Computed values

With DFT-PBEsol, we obtain for a neutral hydrogen interstitial in ordered K1.5Na0.5SO4 (P-3m1) (28-atom cell) a largest host-atom relaxation distance of 0.978 Å.